Relaxed structures from a DFT study of the ligand transfer O* + CF4 → O-CF3* + F*, which hands F to a top Ti atom (originally bonded to 5 O) on bare anatase TiO2(101)

They can include metastable forms and reference structures, such as a clean host or a free molecule. Learned potentials proposed many of the starting structures, and made any amorphous part.

A slab (CF4O128Ti64), relaxed in r2SCAN+rVV10 with the first 48 atoms held:
197
Lattice="12.7285 0 0 -3.7716 12.1569 0 0 0 30" pbc="T T F"
O 11.499 0.903 6
O 6.255 2.423 6
O 1.01 3.942 6
O 8.494 5.462 6
O 3.249 6.982 6
O -1.995 8.501 6
O 5.488 10.021 6
O 0.244 11.54 6
O 8.688 0.63 6.66
O 3.443 2.15 6.66
O 10.927 3.67 6.66
O 5.682 5.189 6.66
O 0.438 6.709 6.66
O 7.922 8.229 6.66
O 2.677 9.748 6.66
O -2.568 11.268 6.66
Ti 2.732 0.33 6.878
Ti 10.216 1.849 6.878
Ti 4.971 3.369 6.878
Ti -0.273 4.889 6.878
Ti 7.211 6.408 6.878
Ti 1.966 7.928 6.878
Ti 9.45 9.448 6.878
Ti 4.205 10.967 6.878
Ti 12.449 0.203 7.408
O 1.151 1.494 7.402
Ti 7.205 1.722 7.408
O 8.635 3.014 7.402
Ti 1.96 3.242 7.408
O 3.39 4.533 7.402
Ti 9.444 4.762 7.408
O -1.854 6.053 7.402
Ti 4.199 6.281 7.408
O 5.63 7.573 7.402
Ti -1.045 7.801 7.408
O 0.385 9.092 7.402
Ti 6.439 9.32 7.408
O 7.869 10.612 7.402
Ti 1.194 10.84 7.408
O 2.624 12.132 7.402
O 10.98 1.286 8.378
O 5.735 2.806 8.378
O 0.491 4.326 8.378
O 7.974 5.845 8.378
O 2.73 7.365 8.378
O -2.515 8.884 8.378
O 4.969 10.404 8.378
O -0.276 11.924 8.378
O 2.303 2.99 9.447
O 9.786 4.508 9.449
O -3.708 12.106 9.448
O 7.549 1.467 9.451
O 4.542 6.03 9.45
O -0.699 7.551 9.45
O 6.784 9.069 9.453
O 1.542 10.585 9.466
Ti 11.386 0.986 10.322
Ti 6.138 2.502 10.321
Ti 0.898 4.026 10.32
Ti 8.376 5.544 10.322
Ti 3.136 7.069 10.32
Ti -2.102 8.592 10.322
Ti 5.362 10.11 10.304
Ti 0.16 11.604 10.314
O 4.7 1.222 10.38
O -0.549 2.746 10.378
O 6.938 4.263 10.38
O 1.694 5.785 10.381
O 9.176 7.305 10.377
O 3.937 8.823 10.389
O -1.307 10.341 10.382
O 6.171 11.859 10.382
O 2.371 0.594 10.925
O 9.857 2.112 10.934
O 4.613 3.631 10.927
O -0.632 5.154 10.927
O 6.854 6.672 10.93
O 1.61 8.19 10.94
O 9.094 9.711 10.932
O 3.851 11.229 10.937
Ti 8.429 0.823 10.993
Ti 3.182 2.329 10.984
Ti 10.67 3.86 10.985
Ti 5.423 5.374 10.988
Ti 0.18 6.897 10.988
Ti 7.68 8.412 10.983
Ti -2.815 11.467 10.986
Ti 2.43 9.927 11.065
O 12.242 0.358 11.842
O 6.994 1.875 11.845
O 1.748 3.394 11.841
O 9.235 4.923 11.846
O 3.993 6.444 11.847
O -1.258 7.953 11.847
O 6.223 9.471 11.846
O 0.983 10.998 11.858
O 3.523 2.091 12.949
O 5.766 5.136 12.949
O 8.764 0.567 12.96
O 11.007 3.618 12.95
O 0.519 6.649 12.954
O 8.004 8.169 12.97
O 2.762 9.688 12.995
O -2.49 11.205 12.954
Ti 6.52 9.251 13.74
Ti 12.578 0.104 13.809
Ti 7.324 1.62 13.813
Ti 2.092 3.144 13.806
Ti 9.56 4.657 13.808
Ti 4.322 6.197 13.803
Ti -0.903 7.724 13.811
Ti 1.372 10.714 13.814
O 5.908 0.329 13.876
O 0.66 1.853 13.866
O 8.141 3.376 13.861
O 2.896 4.898 13.86
O 10.376 6.422 13.885
O 5.145 7.935 13.907
O -0.103 9.455 13.87
O 7.368 10.976 13.862
O 11.063 1.227 14.404
O 5.817 2.739 14.411
O 0.574 4.261 14.417
O 8.061 5.784 14.44
O 2.818 7.298 14.445
O -2.424 8.821 14.441
O -0.197 11.866 14.412
Ti 4.369 1.444 14.473
Ti -0.864 2.98 14.468
Ti 6.608 4.494 14.472
Ti 1.376 6.016 14.475
Ti 8.887 7.528 14.473
O 5.056 10.343 14.451
Ti -1.618 10.597 14.478
Ti 5.851 12.108 14.488
Ti 3.644 9.029 14.688
O 2.965 2.496 15.34
O 10.443 4.007 15.341
O 5.197 5.527 15.338
O -0.029 7.071 15.344
O 7.429 8.612 15.349
O -3.052 11.612 15.347
O 8.205 0.983 15.355
O 2.183 10.109 15.387
O 4.775 1.162 16.42
O -0.475 2.679 16.417
O 7.003 4.197 16.412
O 1.751 5.713 16.421
O -1.222 10.306 16.424
O 6.276 11.858 16.429
O 9.219 7.274 16.486
O 3.986 8.774 16.521
Ti 7.604 8.408 17.19
O -1.171 5.543 17.33
Ti 8.535 0.725 17.397
O 1.868 0.962 17.377
Ti 3.304 2.241 17.382
O 9.35 2.483 17.392
Ti 10.757 3.728 17.375
O 4.097 3.992 17.369
Ti 5.508 5.305 17.363
Ti 0.331 6.846 17.375
O 6.326 7.054 17.362
O 1.113 8.555 17.411
Ti 2.592 9.827 17.405
O 8.594 10.08 17.408
Ti -2.708 11.358 17.392
O 3.357 11.598 17.414
Ti 5.529 0.596 17.925
Ti 0.299 2.13 17.92
Ti 7.745 3.655 17.923
Ti 2.515 5.147 17.925
Ti 10.115 6.621 17.877
Ti -0.453 9.75 17.923
Ti 7.026 11.286 17.932
O 6.28 9.477 18.039
O 7.062 1.828 18.141
O 9.295 4.868 18.124
O 4.02 6.354 18.126
O -1.193 7.911 18.112
O 1.049 10.952 18.14
O 12.327 0.314 18.167
O 1.819 3.331 18.158
Ti 4.795 8.145 18.362
O 9.495 0.042 18.808
O 4.25 1.553 18.795
O 11.729 3.085 18.784
O 6.469 4.612 18.779
O 1.22 6.102 18.789
O -1.758 10.662 18.802
O 8.631 7.632 18.885
O 3.41 9.186 18.895
F 5.466 7.785 19.963
F 10.061 6.718 20.243
C 8.84 7.446 20.166
F 7.94 6.704 20.783
F 9.027 8.563 20.857

A slab (CF4O128Ti64), relaxed in r2SCAN+rVV10 with the first 48 atoms held:
197
Lattice="12.7285 0 0 -3.7716 12.1569 0 0 0 30" pbc="T T F"
O 11.499 0.903 6
O 6.255 2.423 6
O 1.01 3.942 6
O 8.494 5.462 6
O 3.249 6.982 6
O -1.995 8.501 6
O 5.488 10.021 6
O 0.244 11.54 6
O 8.688 0.63 6.66
O 3.443 2.15 6.66
O 10.927 3.67 6.66
O 5.682 5.189 6.66
O 0.438 6.709 6.66
O 7.922 8.229 6.66
O 2.677 9.748 6.66
O -2.568 11.268 6.66
Ti 2.732 0.33 6.878
Ti 10.216 1.849 6.878
Ti 4.971 3.369 6.878
Ti -0.273 4.889 6.878
Ti 7.211 6.408 6.878
Ti 1.966 7.928 6.878
Ti 9.45 9.448 6.878
Ti 4.205 10.967 6.878
Ti 12.449 0.203 7.408
O 1.151 1.494 7.402
Ti 7.205 1.722 7.408
O 8.635 3.014 7.402
Ti 1.96 3.242 7.408
O 3.39 4.533 7.402
Ti 9.444 4.762 7.408
O -1.854 6.053 7.402
Ti 4.199 6.281 7.408
O 5.63 7.573 7.402
Ti -1.045 7.801 7.408
O 0.385 9.092 7.402
Ti 6.439 9.32 7.408
O 7.869 10.612 7.402
Ti 1.194 10.84 7.408
O 2.624 12.132 7.402
O 10.98 1.286 8.378
O 5.735 2.806 8.378
O 0.491 4.326 8.378
O 7.974 5.845 8.378
O 2.73 7.365 8.378
O -2.515 8.884 8.378
O 4.969 10.404 8.378
O -0.276 11.924 8.378
O 2.301 2.989 9.446
O 9.788 4.508 9.45
O 4.542 6.032 9.449
O -3.708 12.107 9.449
O 7.549 1.467 9.451
O -0.699 7.548 9.45
O 6.781 9.07 9.451
O 1.542 10.584 9.467
Ti 11.384 0.984 10.322
Ti 6.139 2.503 10.321
Ti 0.894 4.021 10.32
Ti 8.377 5.548 10.322
Ti 3.139 7.076 10.319
Ti -2.119 8.597 10.305
Ti 5.37 10.107 10.321
Ti 0.161 11.602 10.315
O 4.701 1.221 10.381
O -0.549 2.745 10.378
O 6.938 4.264 10.38
O 1.691 5.786 10.375
O 9.179 7.305 10.381
O 3.934 8.823 10.389
O -1.308 10.339 10.382
O 6.17 11.863 10.38
O 2.371 0.594 10.925
O 9.857 2.113 10.936
O 4.612 3.631 10.919
O -0.631 5.152 10.934
O 6.853 6.672 10.926
O 1.61 8.19 10.943
O 9.094 9.711 10.923
O 3.849 11.23 10.943
Ti 8.428 0.823 10.994
Ti 3.183 2.328 10.981
Ti 10.667 3.86 10.988
Ti 5.423 5.374 10.984
Ti 0.192 6.89 10.977
Ti 7.663 8.42 10.99
Ti -2.815 11.469 10.988
Ti 2.433 9.931 11.068
O 12.24 0.358 11.843
O 6.995 1.877 11.846
O 1.749 3.397 11.841
O 9.235 4.919 11.844
O 3.987 6.442 11.846
O -1.255 7.957 11.842
O 6.224 9.476 11.848
O 0.982 10.995 11.859
O 3.525 2.096 12.944
O 5.756 5.131 12.943
O 8.767 0.567 12.963
O 11.008 3.613 12.959
O 0.523 6.649 12.964
O 7.999 8.175 12.952
O 2.761 9.685 13.001
O -2.491 11.206 12.953
Ti -0.952 7.741 13.741
Ti 12.573 0.104 13.809
Ti 7.332 1.622 13.815
Ti 2.08 3.131 13.804
Ti 9.568 4.67 13.81
Ti 4.334 6.214 13.799
Ti 6.555 9.236 13.804
Ti 1.374 10.709 13.818
O 5.91 0.329 13.876
O 0.652 1.858 13.86
O 8.145 3.375 13.866
O 2.886 4.904 13.868
O 10.386 6.418 13.869
O 5.138 7.938 13.902
O -0.103 9.45 13.876
O 7.37 10.98 13.866
O 11.064 1.226 14.425
O 5.818 2.741 14.414
O 0.575 4.26 14.437
O 8.054 5.786 14.397
O -2.429 8.825 14.416
O -0.197 11.866 14.402
Ti 4.375 1.443 14.463
Ti -0.876 2.981 14.485
Ti 6.613 4.492 14.462
Ti 1.399 5.999 14.457
O 2.818 7.296 14.469
Ti 8.85 7.541 14.477
O 5.059 10.341 14.463
Ti -1.615 10.602 14.479
Ti 5.846 12.101 14.494
Ti 3.649 9.035 14.699
O 2.955 2.481 15.333
O 5.205 5.54 15.329
O -0.061 7.081 15.35
O 7.453 8.592 15.341
O -3.041 11.624 15.346
O 8.206 0.985 15.356
O 10.449 4.025 15.353
O 2.179 10.108 15.394
O 4.767 1.156 16.414
O -0.471 2.687 16.436
O 7.018 4.231 16.405
O 9.227 7.224 16.418
O -1.215 10.311 16.427
O 6.258 11.841 16.436
O 1.717 5.731 16.468
O 3.988 8.78 16.531
Ti 0.172 6.901 17.192
O 4.057 4.02 17.289
Ti 5.552 5.366 17.35
Ti 8.547 0.744 17.4
O 1.869 0.965 17.381
Ti 3.287 2.207 17.374
O 9.348 2.499 17.395
Ti 10.773 3.777 17.397
O -1.145 5.531 17.393
O 6.317 7.068 17.369
Ti 7.744 8.361 17.363
O 1.102 8.545 17.428
Ti 2.591 9.82 17.418
O 8.593 10.095 17.367
Ti -2.717 11.358 17.386
O 3.353 11.604 17.419
Ti 5.541 0.598 17.914
Ti 0.282 2.13 17.941
Ti 7.746 3.659 17.917
Ti 2.618 5.087 17.852
Ti 9.963 6.688 17.938
Ti -0.451 9.768 17.936
Ti 7.01 11.267 17.94
O 7.055 1.839 18.132
O 4.009 6.348 18.134
O -1.207 7.916 18.077
O 6.309 9.471 18.119
O 12.325 0.312 18.165
O 1.829 3.338 18.18
O 9.288 4.869 18.153
O 1.048 10.96 18.15
Ti 4.833 8.177 18.381
O 9.5 0.06 18.811
O 4.254 1.571 18.782
O 11.731 3.085 18.807
O 6.448 4.609 18.764
O 8.701 7.665 18.784
O -1.771 10.667 18.802
O 1.189 6.11 18.886
O 3.423 9.198 18.903
F 5.416 7.72 19.985
C 0.866 6.295 20.161
F -0.396 5.896 20.417
F 0.943 7.591 20.511
F 1.685 5.6 20.964

A slab (CF4O128Ti64), relaxed in r2SCAN+rVV10 with the first 48 atoms held:
197
Lattice="12.7285 0 0 -3.7716 12.1569 0 0 0 30" pbc="T T F"
O 11.499 0.903 6
O 6.255 2.423 6
O 1.01 3.942 6
O 8.494 5.462 6
O 3.249 6.982 6
O -1.995 8.501 6
O 5.488 10.021 6
O 0.244 11.54 6
O 8.688 0.63 6.66
O 3.443 2.15 6.66
O 10.927 3.67 6.66
O 5.682 5.189 6.66
O 0.438 6.709 6.66
O 7.922 8.229 6.66
O 2.677 9.748 6.66
O -2.568 11.268 6.66
Ti 2.732 0.33 6.878
Ti 10.216 1.849 6.878
Ti 4.971 3.369 6.878
Ti -0.273 4.889 6.878
Ti 7.211 6.408 6.878
Ti 1.966 7.928 6.878
Ti 9.45 9.448 6.878
Ti 4.205 10.967 6.878
Ti 12.449 0.203 7.408
O 1.151 1.494 7.402
Ti 7.205 1.722 7.408
O 8.635 3.014 7.402
Ti 1.96 3.242 7.408
O 3.39 4.533 7.402
Ti 9.444 4.762 7.408
O -1.854 6.053 7.402
Ti 4.199 6.281 7.408
O 5.63 7.573 7.402
Ti -1.045 7.801 7.408
O 0.385 9.092 7.402
Ti 6.439 9.32 7.408
O 7.869 10.612 7.402
Ti 1.194 10.84 7.408
O 2.624 12.132 7.402
O 10.98 1.286 8.378
O 5.735 2.806 8.378
O 0.491 4.326 8.378
O 7.974 5.845 8.378
O 2.73 7.365 8.378
O -2.515 8.884 8.378
O 4.969 10.404 8.378
O -0.276 11.924 8.378
O 7.548 1.468 9.449
O 2.303 2.989 9.45
O 9.787 4.51 9.448
O -0.7 7.549 9.45
O -3.706 12.108 9.449
O 4.539 6.027 9.452
O 6.782 9.072 9.452
O 1.543 10.583 9.462
Ti 11.387 0.988 10.322
Ti 6.138 2.507 10.321
Ti 0.897 4.025 10.322
Ti 8.378 5.548 10.32
Ti 3.132 7.063 10.322
Ti -2.109 8.588 10.322
Ti 5.377 10.109 10.322
Ti 0.139 11.619 10.301
O 4.7 1.22 10.381
O -0.548 2.747 10.379
O 6.935 4.266 10.38
O 1.693 5.784 10.382
O 9.175 7.306 10.38
O 3.932 8.824 10.38
O -1.307 10.344 10.382
O 6.172 11.863 10.381
O 2.375 0.593 10.926
O 9.856 2.113 10.933
O 4.612 3.631 10.931
O -0.632 5.154 10.933
O 6.85 6.674 10.926
O 1.609 8.191 10.939
O 9.093 9.713 10.931
O 3.848 11.229 10.938
Ti 8.43 0.824 10.99
Ti 3.182 2.336 10.993
Ti 10.668 3.862 10.989
Ti 5.424 5.379 10.992
Ti 0.177 6.9 10.992
Ti 7.664 8.419 10.991
Ti 2.441 9.923 11.024
Ti -2.823 11.462 10.992
O 12.242 0.36 11.843
O 6.993 1.877 11.842
O 1.749 3.394 11.843
O 9.232 4.92 11.841
O -1.255 7.958 11.842
O 0.988 10.994 11.848
O 3.99 6.45 11.851
O 6.216 9.471 11.851
O 8.76 0.562 12.956
O 3.521 2.089 12.959
O 11.002 3.614 12.953
O 5.757 5.137 12.951
O 0.523 6.66 12.959
O 7.993 8.173 12.951
O 2.77 9.681 13.004
O -2.486 11.213 12.957
Ti 1.321 10.748 13.744
Ti 12.58 0.113 13.811
Ti 7.325 1.627 13.81
Ti 2.086 3.144 13.812
Ti 9.569 4.671 13.807
Ti 4.313 6.184 13.81
Ti -0.917 7.716 13.812
Ti 6.566 9.242 13.811
O 5.899 0.333 13.872
O 0.657 1.859 13.87
O 8.139 3.377 13.858
O 2.89 4.903 13.865
O 10.381 6.419 13.861
O 5.128 7.942 13.918
O -0.106 9.463 13.867
O 7.368 10.98 13.863
O 11.061 1.231 14.406
O 5.815 2.743 14.413
O 0.567 4.265 14.408
O 8.055 5.786 14.412
O -2.432 8.827 14.412
O -0.195 11.865 14.429
Ti 4.369 1.459 14.495
Ti -0.874 2.986 14.482
Ti 6.619 4.496 14.47
Ti 1.36 6.019 14.49
O 2.817 7.299 14.478
Ti 8.862 7.54 14.47
O 5.057 10.339 14.48
Ti -1.632 10.589 14.492
Ti 5.848 12.111 14.487
Ti 3.652 9.028 14.609
O 8.205 0.994 15.345
O 2.959 2.502 15.348
O 10.444 4.026 15.345
O 5.198 5.528 15.338
O -0.049 7.07 15.349
O 7.454 8.591 15.338
O -3.047 11.626 15.347
O 2.159 10.123 15.359
O 4.784 1.192 16.442
O -0.477 2.694 16.425
O 7.006 4.212 16.412
O 1.716 5.691 16.425
O 9.247 7.253 16.411
O -1.254 10.272 16.438
O 6.269 11.867 16.423
O 3.927 8.824 16.592
Ti 2.471 9.902 17.194
Ti 8.533 0.752 17.394
O 1.867 0.967 17.374
Ti 3.297 2.238 17.404
O 9.339 2.502 17.386
Ti 10.771 3.784 17.391
O 4.096 3.986 17.378
Ti 5.489 5.275 17.356
O -1.157 5.532 17.386
Ti 0.276 6.819 17.398
O 6.288 7.089 17.374
Ti 7.784 8.388 17.356
O 1.091 8.566 17.389
O 8.6 10.101 17.375
Ti -2.696 11.382 17.401
O 3.331 11.622 17.361
Ti 0.28 2.137 17.933
Ti 7.755 3.668 17.928
Ti 2.498 5.154 17.924
Ti 9.99 6.699 17.926
Ti -0.481 9.726 17.947
Ti 7.011 11.282 17.923
Ti 5.535 0.613 17.953
O 9.286 4.878 18.15
O 4.002 6.367 18.061
O 6.303 9.483 18.067
O 1.02 10.968 18.067
O 12.321 0.317 18.167
O 7.062 1.84 18.163
O 1.814 3.331 18.167
O -1.2 7.904 18.159
Ti 4.916 8.101 18.208
O 9.479 0.044 18.797
O 4.232 1.551 18.817
O 11.72 3.085 18.798
O 6.454 4.618 18.772
O 1.231 6.12 18.801
O 8.698 7.661 18.772
O -1.761 10.69 18.813
O 3.338 9.314 18.984
F 5.312 7.791 19.901
C 2.874 9.712 20.16
F 2.843 11.075 20.247
F 1.593 9.298 20.353
F 3.585 9.28 21.189

A slab (CF4O128Ti64), relaxed in r2SCAN+rVV10 with the first 48 atoms held:
197
Lattice="12.7285 0 0 -3.7716 12.1569 0 0 0 30" pbc="T T F"
O 11.499 0.903 6
O 6.255 2.423 6
O 1.01 3.942 6
O 8.494 5.462 6
O 3.249 6.982 6
O -1.995 8.501 6
O 5.488 10.021 6
O 0.244 11.54 6
O 8.688 0.63 6.66
O 3.443 2.15 6.66
O 10.927 3.67 6.66
O 5.682 5.189 6.66
O 0.438 6.709 6.66
O 7.922 8.229 6.66
O 2.677 9.748 6.66
O -2.568 11.268 6.66
Ti 2.732 0.33 6.878
Ti 10.216 1.849 6.878
Ti 4.971 3.369 6.878
Ti -0.273 4.889 6.878
Ti 7.211 6.408 6.878
Ti 1.966 7.928 6.878
Ti 9.45 9.448 6.878
Ti 4.205 10.967 6.878
Ti 12.449 0.203 7.408
O 1.151 1.494 7.402
Ti 7.205 1.722 7.408
O 8.635 3.014 7.402
Ti 1.96 3.242 7.408
O 3.39 4.533 7.402
Ti 9.444 4.762 7.408
O -1.854 6.053 7.402
Ti 4.199 6.281 7.408
O 5.63 7.573 7.402
Ti -1.045 7.801 7.408
O 0.385 9.092 7.402
Ti 6.439 9.32 7.408
O 7.869 10.612 7.402
Ti 1.194 10.84 7.408
O 2.624 12.132 7.402
O 10.98 1.286 8.378
O 5.735 2.806 8.378
O 0.491 4.326 8.378
O 7.974 5.845 8.378
O 2.73 7.365 8.378
O -2.515 8.884 8.378
O 4.969 10.404 8.378
O -0.276 11.924 8.378
O 2.301 2.989 9.446
O 9.788 4.508 9.45
O 4.542 6.032 9.449
O -0.699 7.548 9.45
O -3.708 12.107 9.449
O 7.549 1.467 9.451
O 6.782 9.07 9.451
O 1.542 10.584 9.467
Ti 11.384 0.984 10.322
Ti 6.139 2.503 10.321
Ti 0.894 4.021 10.321
Ti 8.377 5.547 10.322
Ti 3.139 7.076 10.319
Ti -2.119 8.597 10.305
Ti 5.37 10.107 10.32
Ti 0.161 11.602 10.316
O 4.701 1.221 10.381
O -0.549 2.745 10.378
O 6.938 4.264 10.38
O 1.692 5.786 10.375
O 9.179 7.305 10.381
O 3.934 8.823 10.389
O -1.308 10.339 10.382
O 6.17 11.863 10.38
O 2.372 0.594 10.925
O 9.857 2.113 10.936
O 4.612 3.631 10.92
O -0.631 5.152 10.934
O 6.853 6.672 10.926
O 1.61 8.189 10.943
O 9.094 9.711 10.923
O 3.849 11.23 10.943
Ti 8.428 0.823 10.994
Ti 3.184 2.328 10.981
Ti 10.667 3.86 10.988
Ti 5.423 5.373 10.984
Ti 0.192 6.89 10.977
Ti 7.663 8.42 10.99
Ti -2.815 11.468 10.988
Ti 2.433 9.931 11.068
O 12.24 0.358 11.843
O 6.995 1.877 11.846
O 1.749 3.397 11.841
O 9.236 4.919 11.844
O 3.987 6.442 11.846
O -1.255 7.957 11.842
O 6.223 9.476 11.848
O 0.981 10.995 11.859
O 3.525 2.096 12.944
O 5.756 5.131 12.943
O 8.767 0.567 12.963
O 11.008 3.613 12.959
O 0.523 6.649 12.964
O 7.999 8.175 12.952
O 2.761 9.685 13
O -2.491 11.206 12.953
Ti -0.952 7.741 13.741
Ti 12.573 0.104 13.809
Ti 7.332 1.622 13.815
Ti 2.08 3.131 13.804
Ti 9.568 4.67 13.81
Ti 4.334 6.214 13.8
Ti 6.555 9.236 13.804
Ti 1.374 10.709 13.818
O 5.91 0.329 13.876
O 0.652 1.858 13.86
O 8.145 3.375 13.867
O 2.886 4.904 13.868
O 10.386 6.418 13.869
O 5.139 7.938 13.902
O -0.103 9.45 13.876
O 7.37 10.98 13.867
O 11.064 1.226 14.426
O 5.818 2.741 14.414
O 0.575 4.26 14.437
O 8.054 5.786 14.397
O -2.429 8.825 14.417
O -0.197 11.866 14.402
Ti 4.375 1.443 14.463
Ti -0.876 2.981 14.485
Ti 6.613 4.492 14.462
Ti 1.399 5.999 14.457
O 2.818 7.296 14.469
Ti 8.85 7.541 14.478
O 5.059 10.341 14.464
Ti -1.615 10.602 14.479
Ti 5.846 12.101 14.494
Ti 3.649 9.035 14.699
O 2.955 2.481 15.333
O 5.206 5.54 15.329
O -0.061 7.081 15.349
O 7.453 8.592 15.341
O -3.041 11.624 15.345
O 8.206 0.985 15.356
O 10.449 4.024 15.353
O 2.179 10.107 15.394
O 4.767 1.156 16.414
O -0.471 2.687 16.436
O 7.018 4.231 16.405
O 9.228 7.224 16.418
O -1.215 10.311 16.427
O 6.258 11.841 16.436
O 1.717 5.731 16.468
O 3.988 8.78 16.531
Ti 0.172 6.9 17.192
O 4.058 4.02 17.289
Ti 8.547 0.743 17.4
O 1.87 0.965 17.381
Ti 3.287 2.207 17.375
O 9.348 2.498 17.395
Ti 10.773 3.777 17.397
Ti 5.552 5.366 17.35
O -1.144 5.531 17.393
O 6.317 7.068 17.369
Ti 7.744 8.36 17.364
O 1.102 8.545 17.429
Ti 2.59 9.82 17.419
O 8.594 10.095 17.368
Ti -2.717 11.358 17.387
O 3.353 11.604 17.419
Ti 5.541 0.597 17.914
Ti 0.283 2.13 17.941
Ti 7.747 3.659 17.917
Ti 2.619 5.086 17.851
Ti 9.963 6.688 17.938
Ti -0.451 9.768 17.936
Ti 7.01 11.266 17.94
O 7.055 1.839 18.132
O 4.009 6.348 18.134
O -1.207 7.916 18.077
O 6.309 9.471 18.12
O 1.048 10.96 18.15
O 12.325 0.312 18.165
O 1.83 3.338 18.18
O 9.288 4.869 18.153
Ti 4.833 8.177 18.381
O 9.5 0.06 18.811
O 4.255 1.571 18.782
O 11.731 3.085 18.807
O 6.449 4.609 18.764
O 8.701 7.665 18.784
O -1.771 10.667 18.802
O 1.19 6.109 18.886
O 3.423 9.198 18.903
F 5.417 7.72 19.985
C 0.866 6.291 20.162
F -0.396 5.894 20.416
F 0.947 7.585 20.516
F 1.684 5.592 20.962
